Q: What does r²SCAN give for V_N near the interfaces of Si3N4 on polar-terminated GaN (1.4 Å deep in GaN, interface 1, Ga-face (0001) GaN/Si3N4) (remark: one site in one model; the same calculation in HSE06 missed its lab check)?
A: The Fermi level position above the GaN VBM where the stable charge state changes between +1 and 0 is 2.36 eV.

Q: What does TASK give for V_Ga near the interface of SiO2 on polar GaN surfaces (interface 1: Ga-polar GaN(0001) against SiO2, site 0.6 Å into GaN with 3 N and 1 O neighbours) (remark: one site in one model; a metastable level in HSE06; includes a wider rearrangement of the stack; the carrier is trapped on other atoms nearby; the same calculation in HSE06 missed its lab check)?
A: The Fermi level position above the GaN VBM where the stable charge state changes between +1 and 0 is 2.57 eV.

Q: What does TASK give for an N vacancy decorated with 2 F atoms in the interfacial region of HfO2 on GaN(0001) (1.5 Å deep in GaN, interface 1, Ga-face (0001) GaN/HfO2) (remark: one site in one model; a metastable level in HSE06; the same calculation in HSE06 missed its lab check)?
A: The Fermi level position above the GaN VBM where the stable charge state changes between 0 and -1 is 2.31 eV.

Q: What does TASK give for O on N's site with added H near the interface of pseudomorphic Al0.25Ga0.75N on GaN(0001) (4.2 Å into the GaN from interface 1, the Ga face, (0001), of GaN against Al0.25Ga0.75N) (remark: one site in one model; the passivant doesn't stay bonded at the defect; the same calculation in HSE06 missed its lab check)?
A: The Fermi level position above the GaN VBM where the stable charge state changes between +2 and 0 is 1.92 eV.

Task: estimate the HISS result for a near-interface V_N–H defect in the Al2O3/GaN(0001) stack (4.1 Å deep in GaN, interface 1, Ga-face (0001) GaN/Al2O3) (remark: one site in one model; the passivant doesn't stay bonded at the defect; its depth differs with its charge; the same calculation in HSE06 missed its lab check).
Answer: Fermi level position above the GaN VBM where the stable charge state changes between +4 and +2 0.09 eV

Task: estimate the r²SCAN result for a near-interface H interstitial at Al2SiO5 on GaN(0001) (depth 5.0 Å in amorphous Al2SiO5 from interface 1 (Ga-polar (0001) GaN/a-Al2SiO5), q = +1: bonded to 1 O, q = -1: bonded to 1 Si) (remark: one site in one model; one charge is only metastable; the H stays a proton, with its electrons on the stack's own atoms; the same calculation in HSE06 missed its lab check).
Answer: Fermi level position above the GaN VBM where the stable charge state changes between +1 and 0 4.58 eV

Task: estimate the TASK result for a Ga vacancy near the interface of pseudomorphic Al0.5Ga0.5N on GaN(0001) (6.2 Å into the GaN from interface 1, the Ga face, (0001), of GaN against Al0.5Ga0.5N, at a site bonded to 4 N) (remark: one site in one model; one charge is only metastable; the defect moves or rebonds away from this site; a broken-symmetry spin state; the same calculation in HSE06 missed its lab check).
Answer: Fermi level position above the GaN VBM where the stable charge state changes between +2 and +1 -0.31 eV